First-principles data

formula, symmetry, case, functional, remark, surface energy γ [J/m2]
NdRu₂P₂, "I4/mmm, tetragonal", "(100) facet, t_film = 4.0 Å", DFT-PBEsol, "not the ground state; doubtful: the run may have ended in a false, metastable or unconverged electronic or spin state", 2.43
IrRhAl₂, "Fm3̄m, cubic", "(110) facet, t_film = 10.5 Å", BEEF-vdW, doubtful: it includes the strain energy of another functional's geometry, 1.88
Pt₄AuCu, "P4/mmm, tetragonal", "(110) facet, t_film = 3.9 Å", AM05, doubtful: it includes the strain energy of another functional's geometry, 2.26
Au3In4Sb2, Immm, "(010) surface, 9.4 Å film", DFT-r2SCAN, -, 0.44